clean strained-Si (001) surface (2×1, +3.0% in-plane strain), reaction Si2H6(g) → SiH3* + SiH3* (dissociative adsorption; the two halves go to facing atoms of two dimer rows) at whichever two nearby dimer atoms give the lowest path (bare Si and bare Si), 2.51 nm² cell / transition-state theory on RPBE//r2SCAN+rVV10 (remark: r2SCAN+rVV10 missed its lab check on barriers; a bare dimer is flat rather than buckled in some state; a barrierless path may exist; a spin crossing wasn't calculated; on this stretched face a flat dimer may be lower) / log rate (base 10, s⁻¹ per free site) with the gas at 1 Torr as the initial state, at 400 °C -4.2 / log rate (base 10, s⁻¹ per free site) with the gas at 1 Torr as the initial state, at 600 °C -2.6 / log rate (base 10, s⁻¹ per free site) with the gas at 1 Torr as the initial state, at 800 °C -1.6 / log rate (base 10, s⁻¹ per free site) with the gas at 1 Torr as the initial state, at 1000 °C -0.9
OH-functionalized amorphous SiO2 at 4.1 OH/nm², etch step (*O)2SiF2 + CF4(g) → (*O)SiF3 + *OCF3 (CF4 breaking the Si-O back bond; once the site has reacted with 1 HF), at the Si that starts bonded to F at 1.57, F at 1.58, O at 1.60 and O at 1.61 Å, whose 1.61 Å bond breaks, 1.45 nm² cell / transition-state theory on RPBE//r2SCAN+rVV10 (remark: r2SCAN+rVV10 missed its lab check on barriers; one patch of a glass that a learned potential made; one site of one small amorphous model; the surface is metastable, as it has a lower form) / log10 of the rate of passage through the TS in s⁻¹ per free site from the gas-phase reactant at 1 Torr and 25 °C -57.7 / log10 of the rate of passage through the TS in s⁻¹ per free site from the gas-phase reactant at 1 Torr and 250 °C -32.2 / log10 of the rate of passage through the TS in s⁻¹ per free site from the gas-phase reactant at 1 Torr and 600 °C -18.4